Computed values

compound & symmetry & system & theory & remark & result \\
\hline
Ge$_{2}$Nb$_{3}$(100) surface & P4/mbm, No. 127 & 10.2 Å film & PBEsol & - & surface energy per unit area 2.35 J m⁻² \\
Ba$_{5}$In$_{4}$Mg$_{4}$(101) surface & C2/m, No. 12 & 14.1 Å film & AM05 & - & work function 1.33 eV \\
BrRhTe & - & neutral Te vacancy (VTe) in a sheet, 36-atom cell & HISS & doubtful: the k-mesh, or the interpolation on it, may be too coarse & VBM depth below vacuum 6.55 eV \\
Cu$_{3}$O$_{6}$Sr$_{2}$Y(101) surface & P4/mmm, No. 123 & 3.6 Å film & BEEF-vdW & - & work function 4.55 eV \\
Ti2Ta5 & I4/mmm & (100) surface, 8.2 Å film & PBEsol & - & surface energy per unit area 2.43 J m⁻² \\
YSc3GaN5 & Imm2 & - & HSE06 & - & unit cell dimension a 3.198 Å; b-axis lattice constant 4.577 Å; cell length c 15.96 Å; mass density 5.165 g/cm^3; mean nearest-neighbour (NN) spacing 2.214 Å; average distance d$_{avg}$ from Ga to the 6 nearest atoms 2.245 Å \\
AlO$_{5}$SrV & C2/c, No. 15 & neutral O vacancy (Vac$_{O}$) (4-fold site), 32-atom cell & r²SCANh & - & theoretical HOMO-LUMO energy gap ΔE$_{HL}$ 1.716 eV; total spin moment m$_{s}$ of the cell 2 μ_B; maximum local spin moment 1.237 μ_B \\
Cd$_{2}$HgS$_{2}$Se & Cmc2$_{1}$, No. 36 & - & r2SCAN & - & formation enthalpy -0.62 eV per atom \\